H interstitial near the amorphous Y2O3/amorphous SiO2 interface, 5.6 Å deep in a-Y2O3 from interface 2, 1 O + 1 Y bonded in charge state +1, 4 Y bonded in charge state -2 by HSE06 (remark: one site in one model; a metastable level; the H stays a proton, with its electrons on the stack's own atoms; this method missed its lab check) -> transition level above valence band of amorphous Y2O3 (+1/0) 3.86 eV, transition level below conduction band of amorphous Y2O3 (+1/0) 1.30 eV, transition level above valence band of amorphous SiO2 (+1/0) 5.53 eV, transition level below conduction band of amorphous SiO2 (+1/0) 1.95 eV